First-principles data

1. the gas-phase ion-pair formation e⁻ + AsH2Ph → AsH2⁻ + Ph⁺ + e⁻: B2GP-PLYP-D3(BJ)//ωB97X-D3(BJ) (remark: not checked against measurements) thermochemical threshold at 0 K 10.19 eV